Computed values

Within B3LYP-D4/C-PCM, the second intermediate in the aqueous cleavage of the Sn-O bond of Sn(OH)3-OSi(OH)3 (a cluster model of a silicate of Sn) by HF with H3O⁺ (3 further explicit waters, etchant at 1 mol/L, its parts already together, a path on which the metal first binds the new group; at this point: with the bond whole and a new group other than water on the metal) is found to have a tin–oxygen separation along the bond to the leaving group of 2.206 angstrom, a tin–fluorine distance in the new bond of 1.992 angstrom and a bond angle between the newly attached and departing groups of 178 °.
gaseous GeEt4 (name: tetraethylgermane) was studied in ωB97X-D3(BJ), where its distance between the central Ge atom and a coordinating C atom equals 1.960 angstrom, its minimum C-Ge-C angle equals 109 ° and its widest C–Ge–C angle equals 110 °.